{"formula": "Ti3ZnN", "sg": "Cmcm, No. 63", "case": "(010) surface", "xc": "DFT-r2SCAN", "E_surf [J/m^2]": 1.94}
{"formula": "Ca3RuO6", "sg": "P2_1/c, No. 14", "xc": "DFT-r2SCAN", "remark": "the magnetic order is undecided", "net magnetization [Bohr magnetons per atom]": 0.20}
{"formula": "LaCrAsO", "sg": "P4/nmm, No. 129", "xc": "DFT-r2SCAN", "net magnetization [Bohr magnetons per atom]": 0.00}
{"formula": "K2GeSe3", "sg": "P-1, No. 2", "case": "(101) surface", "xc": "DFT-r2SCAN", "E_vac − E_VBM [eV]": 4.91}